Simulation summary

With PBEsol on r²SCAN+rVV10 geometries, we obtain for an orthorhombic (Pca2_1) Hf₀.₅Zr₀.₅O₂(001) ferroelectric capacitor with W(110) electrodes at zero bias (8 cation planes thick, ordered alloy, bcc W strained to fit the film, abrupt single-domain model, polarization counted from cubic fluorite, with Nb in place of all the outermost cations and 1/2 O added for each outermost cation at its top interface, at the bottom electrode) (remark: the same calculation in r2SCAN+rVV10 missed its lab check; includes any change in the interface's bonding) a Φn(P away from electrode) − Φn(P toward electrode) of -0.32 eV.
With r²SCAN+rVV10, we obtain for an orthorhombic (Pca2_1) Hf₀.₅Zr₀.₅O₂(001) ferroelectric capacitor with Mo(110) electrodes at zero bias (8 cation planes thick, ordered alloy, bcc Mo strained to fit the film, abrupt single-domain model, polarization counted from cubic fluorite, with 1/2 H added for each outermost cation at its top interface, at the top electrode) (remark: this method missed its lab check; includes any change in the interface's bonding) a Φn(P away from electrode) − Φn(P toward electrode) of -0.26 eV, a change in electron Schottky barrier height on polarization reversal, scaled to a thick film (P away from minus toward the electrode) of -0.25 eV and a screening length λ_eff of -0.020 Å.
With RPBE on r²SCAN+rVV10 geometries, we obtain for a polar tetragonal (P4mm) PbTiO₃(001) slab between the (001) faces of two short-circuited platinum electrodes (17 cation planes thick, ending in TiO2, fcc Pt strained to fit the film, abrupt single-domain model, with Hf in place of all the outermost cations at its top interface, at the top electrode) (remark: the same calculation in r2SCAN+rVV10 missed its lab check; includes any change in the interface's bonding) a Φn(P away from electrode) − Φn(P toward electrode) of -1.01 eV.
Calculations on a shorted capacitor of wurtzite Al0.67Sc0.33N (0001) between Pt(111) electrodes (10 cation planes thick, ordered alloy with zigzag chains of the rarer cation, fcc Pt strained to fit the film, abrupt single-domain model) with spin-polarized r²SCAN+rVV10 on geometries relaxed without spin (remark: the same calculation in r2SCAN+rVV10 missed its lab check; includes any change in the interface's bonding) yield a Φn(P away from electrode) − Φn(P toward electrode) of -0.32 eV.
With RPBE on r²SCAN+rVV10 geometries, we obtain for a zero-bias junction of FE Hf₀.₅Zr₀.₅O₂(001) (Pca2_1) with Ti-terminated TiN(111) on both sides (8 cation planes thick, ordered alloy, at -1% biaxial strain, rock-salt TiN strained to fit the film, abrupt single-domain model, polarization counted from cubic fluorite) (remark: the same calculation in r2SCAN+rVV10 missed its lab check; includes any change in the interface's bonding) a Φn(P away from electrode) − Φn(P toward electrode) of 0.09 eV.
With RPBE on r²SCAN+rVV10 geometries, we obtain for an orthorhombic (Pca2_1) Hf₀.₅Zr₀.₅O₂(111) ferroelectric capacitor with Ru(0001) electrodes at zero bias (6 cation planes thick, ordered alloy, hcp Ru strained to fit the film, abrupt single-domain model, polarization counted from cubic fluorite, with Nb in place of all the outermost cations and 1/2 O added for each outermost cation at its top interface, at the top electrode) (remark: the same calculation in r2SCAN+rVV10 missed its lab check; includes any change in the interface's bonding) a Φn(P away from electrode) − Φn(P toward electrode) of -0.32 eV.